First-principles data

Task: estimate the r2SCAN on r2SCAN+rVV10 geometries result for an O atom (in C4H10AlO; bonded to C and Al; accepting an H bond from O) of reacted AlMe2(OiPr) (split into C4H10AlO (on O) and CH3 (on Si)) on amorphous SiO2 with a surface OH density of 4.1 nm⁻² (coverage 0.69 per nm²) (remark: one small patch, and a learned potential made the glass; the surface is metastable, as it has a lower form; other products may be lower).
Answer: net Bader charge of the oxygen atom in the ground state -1.39 e, Bader charge of O with the core hole (hole charge included) -0.79 e and ΔN_Bader of the adsorbate (core-hole state minus ground state, overestimates charge transfer) 0.15